Simulation summary

We ran HSE06-D3(BJ)//r²SCAN+rVV10 with a CCSD(T) cluster correction on the etch step (*O)3Si(CH3) + HF(g) + H2O(g) → (*O)2SiF(CH3) + *OH + H2O(g) (HF breaking the Si-O back bond, with H2O as the proton's relay) on a-SiO2 (4.1 Si-CH3/nm²) (at the silicon atom originally bound to oxygen at 1.62, 1.64 and 1.67 Å and to carbon at 1.85 Å, with the 1.62 Å bond being cleaved, 1.45 nm² slab model) (remark: not checked against measurements; one patch of a glass that a learned potential made; one site of one small amorphous model) and found that its combined adsorption energy E_ads of both molecules in the pre-reaction complex (negative if favourable) is -0.97 eV. We ran r²SCAN+rVV10 on the etch step (*Si)2(*SiH)Si(NH2) + H2O(g) + H2O(g) → (*Si)(*SiH)Si(NH2)(OH) + *SiH + H2O(g) (H2O breaking the Si-Si back bond, with a second H2O as the proton's relay) on Si(100)-(2×1) fully covered by NH2–Si–Si–H dimers, all oriented the same way within the row (simulation cell of 1.18 nm²) (remark: not checked against measurements) and found that its combined adsorption energy E_ads of both molecules in the pre-reaction complex (negative if favourable) is -1.17 eV, its reaction energy from separated reactants to separated products is -0.39 eV, its reaction energy E_rxn (separated reactants to separated products, best of the sites sampled) is -0.53 eV, its reaction energy ΔEr (free reactants to adsorbed products, desorption excluded) is -0.90 eV and its E_des of the gaseous product is 0.51 eV.